r2SCAN run on As2 C2 Ca1 (Pm) finished: crystal density = 4.06 g/cm^3, formation energy ΔE_cp relative to the most competing phases = 65 meV/atom, cohesive energy of the solid = 5.07 eV atom⁻¹, N(E_F) = 0.15 per eV per atom
r2SCAN+U run on Fe1 Ga4 Li1 O8 (P2/m) finished: crystal density = 5.45 g/cm^3
r2SCAN run on LaScHfO5 (Pnma) finished: crystal density = 7.22 g/cm^3, formation energy ΔE_cp relative to the most competing phases = 91 meV/atom, cohesive energy of the solid = 7.33 eV atom⁻¹
r2SCAN run on Fe3 S2 Se1 (P-62m) finished: crystal density = 5.41 g/cm^3, formation energy ΔE_cp relative to the most competing phases = 81 meV/atom, cohesive energy of the solid = 4.16 eV atom⁻¹
r2SCAN run on Ni5 Pt2 (C2/m) finished: crystal density = 13.45 g/cm^3, formation energy ΔE_cp relative to the most competing phases = 17 meV/atom, cohesive energy of the solid = 5.02 eV atom⁻¹, N(E_F) = 1.06 per eV per atom
r2SCAN run on Ca3 Cu2 Ru1 (Cmcm) finished: crystal density = 4.14 g/cm^3, formation energy ΔE_cp relative to the most competing phases = 100 meV/atom, cohesive energy of the solid = 3.37 eV atom⁻¹, N(E_F) = 0.44 per eV per atom
r2SCAN run on La1 Nb1 Sn2 (Pmma) finished: crystal density = 7.13 g/cm^3, formation energy ΔE_cp relative to the most competing phases = 66 meV/atom, cohesive energy of the solid = 4.76 eV atom⁻¹, N(E_F) = 0.54 per eV per atom
r2SCAN run on N6 Ti5 Zn1 (C2/m) finished: crystal density = 5.64 g/cm^3, formation energy ΔE_cp relative to the most competing phases = 56 meV/atom, cohesive energy of the solid = 6.08 eV atom⁻¹, N(E_F) = 0.36 per eV per atom
r2SCAN run on O12 Rh1 Y6 (R-3) finished: crystal density = 5.39 g/cm^3, formation energy ΔE_cp relative to the most competing phases = 30 meV/atom, cohesive energy of the solid = 6.57 eV atom⁻¹
r2SCAN+rVV10 run on Hf2WO7 (P21/c) finished: crystal density = 8.89 g/cm^3, formation energy ΔE_cp relative to the most competing phases = 58 meV/atom, cohesive energy of the solid = 7.36 eV atom⁻¹
r2SCAN run on Co1 S6 Sc2 Sr1 (Cm) finished: crystal density = 3.59 g/cm^3, formation energy ΔE_cp relative to the most competing phases = 84 meV/atom, cohesive energy of the solid = 4.90 eV atom⁻¹, N(E_F) = 0.07 per eV per atom
r2SCAN run on Al1 O10 Ru2 Sr2 V1 (C2) finished: crystal density = 4.96 g/cm^3, formation energy ΔE_cp relative to the most competing phases = 70 meV/atom, cohesive energy of the solid = 5.68 eV atom⁻¹
r2SCAN+U run on Cu1 Fe1 Hf2 O6 (Pc) finished: crystal density = 7.99 g/cm^3, formation energy ΔE_cp relative to the most competing phases = 61 meV/atom, N(E_F) = 0.04 per eV per atom
r2SCAN+rVV10 run on Se5 Sr3 Zr1 (C2/m) finished: crystal density = 4.80 g/cm^3, formation energy ΔE_cp relative to the most competing phases = 59 meV/atom, cohesive energy of the solid = 4.87 eV atom⁻¹, N(E_F) = 0.12 per eV per atom
r2SCAN run on Fe3 N8 Zn9 (P-1) finished: crystal density = 6.33 g/cm^3, formation energy ΔE_cp relative to the most competing phases = 99 meV/atom, cohesive energy of the solid = 3.24 eV atom⁻¹, N(E_F) = 0.03 per eV per atom
r2SCAN+rVV10 run on Al2 C2 O8 (Pbam) finished: crystal density = 2.31 g/cm^3, formation energy ΔE_cp relative to the most competing phases = 242 meV/atom, cohesive energy of the solid = 5.67 eV atom⁻¹
r2SCAN run on Fe6 Ta1 Zr2 (P-3m1) finished: crystal density = 8.95 g/cm^3, formation energy ΔE_cp relative to the most competing phases = 20 meV/atom, cohesive energy of the solid = 5.40 eV atom⁻¹, N(E_F) = 0.63 per eV per atom
r2SCAN run on Cu1 Ga3 O3 (P6_3/m), no spin finished: crystal density = 5.78 g/cm^3, cohesive energy of the solid = 4.01 eV atom⁻¹, N(E_F) = 0.096 per eV per atom
r2SCAN run on BaBe5P4 (P-1) finished: crystal density = 3.27 g/cm^3, cohesive energy of the solid = 4.02 eV atom⁻¹
r2SCAN+U run on F6 Fe1 Mn1 (P-3) finished: crystal density = 3.11 g/cm^3, formation energy ΔE_cp relative to the most competing phases = 18 meV/atom
r2SCAN+rVV10 run on AgPtSe2 (I41/amd) finished: crystal density = 9.80 g/cm^3, formation energy ΔE_cp relative to the most competing phases = 159 meV/atom, cohesive energy of the solid = 3.85 eV atom⁻¹, N(E_F) = 0.35 per eV per atom
r2SCAN run on Al1 In1 O4 Sr1 (Pnma) finished: crystal density = 4.78 g/cm^3, formation energy ΔE_cp relative to the most competing phases = 40 meV/atom, cohesive energy of the solid = 5.48 eV atom⁻¹
r2SCAN run on VGaSi2 (C2) finished: crystal density = 5.15 g/cm^3, formation energy ΔE_cp relative to the most competing phases = 46 meV/atom, cohesive energy of the solid = 4.51 eV atom⁻¹, N(E_F) = 0.43 per eV per atom
r2SCAN+rVV10 run on Ag2 O5 S2 (P1) finished: crystal density = 4.79 g/cm^3, formation energy ΔE_cp relative to the most competing phases = 40 meV/atom, cohesive energy of the solid = 3.92 eV atom⁻¹